{"compound": "I adsorbed on clean NiAl(110), coverage 13.0 nm⁻²", "system": "removal of one surface atom as NiI2(g), in-plane supercell area: 0.92 nm2", "method": "r²SCAN+rVV10", "remark": "not checked against measurements; a rebuilt layer, which a real surface needn't reach; an upper bound", "removal energy of the most easily removed site found, with surface species providing any ligands [eV]": 1.56}
{"compound": "O-covered Cu(100) at a coverage of 11.8 O atoms/nm², starting from the clean surface", "system": "removal of one surface atom as Cu(g), in-plane supercell area: 1.01 nm2", "method": "r²SCAN+rVV10", "remark": "not checked against measurements; a rebuilt layer, which a real surface needn't reach; an upper bound", "removal energy of the most easily removed site found, with surface species providing any ligands [eV]": 4.29}
{"compound": "clean p(2×2)-reconstructed Ge(100) surface with asymmetric (buckled) dimers after uptake of 3.1 Cl atoms/nm²", "system": "removal of one surface atom as GeCl(g), in-plane supercell area: 1.28 nm2", "method": "r²SCAN+rVV10", "remark": "not checked against measurements; an upper bound", "removal energy of the most easily removed site found, with surface species providing any ligands [eV]": 4.58}
{"compound": "rearranged form of bare C54-TiSi2(001), after adsorbing 3.8 H per nm²", "system": "removal of one surface atom as Ti(g), in-plane supercell area: 1.57 nm2", "method": "r²SCAN+rVV10", "remark": "not checked against measurements; an upper bound", "removal energy of the most easily removed site found, with surface species providing any ligands [eV]": 6.36}
{"compound": "F-covered Ir(111) at a coverage of 1.3 F atoms/nm², starting from the clean surface", "system": "removal of one surface atom as IrF(g), in-plane supercell area: 0.76 nm2", "method": "RPBE//r²SCAN+rVV10", "remark": "not checked against measurements; an upper bound", "removal energy of the most easily removed site found, with surface species providing any ligands [eV]": 7.21}
{"compound": "Cl-covered Pd(110) at a coverage of 4.7 Cl atoms/nm², starting from the clean surface", "system": "removal of one surface atom as PdCl2(g), in-plane supercell area: 0.86 nm2", "method": "r²SCAN+rVV10", "remark": "not checked against measurements; an upper bound; its electronic state is in doubt; r2SCAN+rVV10's magnetism here may be an artefact", "removal energy of the most easily removed site found, with surface species providing any ligands [eV]": 5.43}
{"compound": "slab of Mo(110) with preadsorbed O (0.50 ML, 2×1 pattern, threefold hollow positions) and 14.3 F atoms subsequently adsorbed per nm²", "system": "removal of one surface atom as MoF(g), in-plane supercell area: 1.12 nm2", "method": "rev-vdW-DF2//r²SCAN+rVV10", "remark": "not checked against measurements; a rebuilt layer, which a real surface needn't reach; an upper bound", "removal energy of the most easily removed site found, with surface species providing any ligands [eV]": 6.10}
{"compound": "amorphous HfO2 with 6.7 OH per nm², after adsorbing 6.7 HCl per nm²", "system": "removal of one surface atom as HfCl4(g), 1.20 nm² cell", "method": "r²SCAN+rVV10", "remark": "not checked against measurements; a rebuilt layer, which a real surface needn't reach; an upper bound; one patch of a glass that a learned potential made", "removal energy of the most easily removed site found, with surface species providing any ligands [eV]": 3.08}
{"compound": "initially bare TiN(100) with 8.4 × 10¹⁴ N cm⁻² replaced by O", "system": "removal of one surface atom as TiO2(g), in-plane supercell area: 0.71 nm2", "method": "RPBE//r²SCAN+rVV10", "remark": "not checked against measurements; an upper bound; r2SCAN+rVV10's magnetism here may be an artefact", "removal energy of the most easily removed site found, with surface species providing any ligands [eV]": 7.61}
{"compound": "slab of Si0.5Ge0.5(100)-(2×1) with each dimer atom's dangling bond saturated by one Cl and a further 19.6 O atoms adsorbed per nm²", "system": "removal of one surface atom as SiO(g), in-plane supercell area: 1.23 nm2", "method": "rev-vdW-DF2//r²SCAN+rVV10", "remark": "not checked against measurements; a rebuilt layer, which a real surface needn't reach; an upper bound; one random arrangement of the alloy", "removal energy of the most easily removed site found, with surface species providing any ligands [eV]": 5.78}
{"compound": "O adsorbed on clean RuAl(110), coverage 16.0 nm⁻²", "system": "removal of one surface atom as RuO4(g), in-plane supercell area: 1.00 nm2", "method": "rev-vdW-DF2//r²SCAN+rVV10", "remark": "not checked against measurements; a rebuilt layer, which a real surface needn't reach; an upper bound; r2SCAN+rVV10's magnetism here may be an artefact", "removal energy of the most easily removed site found, with surface species providing any ligands [eV]": 17.43}
{"compound": "4H-SiC(0001), with one H on each top Si atom, after adsorbing 12.2 H per nm²", "system": "removal of one surface atom as CH4(g), in-plane supercell area: 0.98 nm2", "method": "rev-vdW-DF2//r²SCAN+rVV10", "remark": "not checked against measurements; a rebuilt layer, which a real surface needn't reach; an upper bound; on the hexagonally stacked one of this polytype's two terraces", "removal energy of the most easily removed site found, with surface species providing any ligands [eV]": 0.01}
{"compound": "hydroxylated wurtzite ZnO(0001) with 5.6 bridging OH per nm², after replacing 1.8 OH per nm² by Br", "system": "removal of one surface atom as ZnBr2(g), in-plane supercell area: 1.08 nm2", "method": "rev-vdW-DF2//r²SCAN+rVV10", "remark": "not checked against measurements; a rebuilt layer, which a real surface needn't reach; an upper bound; the polar slab has an unscreened field", "removal energy of the most easily removed site found, with surface species providing any ligands [eV]": 4.37}
{"compound": "F-covered W(110) at a coverage of 21.2 F atoms/nm², starting from the clean surface", "system": "removal of one surface atom as WF5(g), in-plane supercell area: 0.85 nm2", "method": "RPBE//r²SCAN+rVV10", "remark": "not checked against measurements; a rebuilt layer, which a real surface needn't reach; an upper bound", "removal energy of the most easily removed site found, with surface species providing any ligands [eV]": 0.91}
{"compound": "amorphous Al2O3 with F (rearranged, 0.9 O replaced per nm², 2 F added per O removed)", "system": "removal of one surface atom as AlF3(g), in-plane supercell area: 1.11 nm2", "method": "HSE06//r²SCAN+rVV10", "remark": "not checked against measurements; an upper bound; one patch of a glass that a learned potential made", "removal energy of the most easily removed site found, with surface species providing any ligands [eV]": 3.52}
{"compound": "Si(100)-(2×1), with one H on each dimer atom, after replacing 1.7 H per nm² by F", "system": "removal of one surface atom as SiF(g), 1.18 nm² cell", "method": "RPBE//r²SCAN+rVV10", "remark": "not checked against measurements; an upper bound", "removal energy of the most easily removed site found, with surface species providing any ligands [eV]": 5.32}
{"compound": "initially bare α-MoO3(010), after adsorbing 5.4 HF per nm²", "system": "removal of one surface atom as H2O(g), 1.29 nm² cell", "method": "HSE06//r²SCAN+rVV10", "remark": "not checked against measurements; a rebuilt layer, which a real surface needn't reach; an upper bound; the slab may be too thin", "removal energy of the most easily removed site found, with surface species providing any ligands [eV]": 0.84}
{"compound": "F-covered Ru(0001) at a coverage of 15.9 F atoms/nm², starting from the clean surface", "system": "removal of one surface atom as RuF5(g), in-plane supercell area: 0.76 nm2", "method": "rev-vdW-DF2//r²SCAN+rVV10", "remark": "not checked against measurements; an upper bound", "removal energy of the most easily removed site found, with surface species providing any ligands [eV]": 3.48}
{"compound": "initially bare Al(111), after adsorbing 1.2 N per nm²", "system": "removal of one surface atom as Al(g), 0.83 nm² cell", "method": "r²SCAN+rVV10", "remark": "not checked against measurements; a rebuilt layer, which a real surface needn't reach; an upper bound", "removal energy of the most easily removed site found, with surface species providing any ligands [eV]": 4.63}
{"compound": "initially bare anatase TiO2(101), after adsorbing 3.4 HF per nm²", "system": "removal of one surface atom as H2O(g), 1.16 nm² cell", "method": "HSE06//r²SCAN+rVV10", "remark": "not checked against measurements; a rebuilt layer, which a real surface needn't reach; an upper bound", "removal energy of the most easily removed site found, with surface species providing any ligands [eV]": 0.86}
{"compound": "MoS2 monolayer with an Cl adatom density of 11.5 nm⁻²", "system": "removal of one surface atom as SCl2(g), in-plane supercell area: 1.40 nm2", "method": "rev-vdW-DF2//r²SCAN+rVV10", "remark": "not checked against measurements; a rebuilt layer, which a real surface needn't reach; an upper bound", "removal energy of the most easily removed site found, with surface species providing any ligands [eV]": 1.53}
{"compound": "initially bare bixbyite In2O3(111) surface at an adsorbed HCl coverage of 5.1 nm⁻²", "system": "removal of one surface atom as H2O(g), in-plane supercell area: 1.78 nm2", "method": "RPBE//r²SCAN+rVV10", "remark": "not checked against measurements; a rebuilt layer, which a real surface needn't reach; an upper bound", "removal energy of the most easily removed site found, with surface species providing any ligands [eV]": 0.47}
{"compound": "GaN(0001) with 75% of the surface Ga atoms terminated by OH and 25% by H2O, after adsorption of 1.9 HF/nm²", "system": "removal of one surface atom as NH3(g), in-plane supercell area: 1.05 nm2", "method": "rev-vdW-DF2//r²SCAN+rVV10", "remark": "not checked against measurements; an upper bound; the polar slab has an unscreened field; the starting surface has a lower form", "removal energy of the most easily removed site found, with surface species providing any ligands [eV]": 2.19}
{"compound": "(101)-oriented α-cristobalite SiO2 whose surface, originally holding 4.9 F/nm², has lost 1.8 O/nm² and gained 2 F for every O lost", "system": "removal of one surface atom as SiF4(g), in-plane supercell area: 1.63 nm2", "method": "rev-vdW-DF2//r²SCAN+rVV10", "remark": "not checked against measurements; an upper bound", "removal energy of the most easily removed site found, with surface species providing any ligands [eV]": 2.39}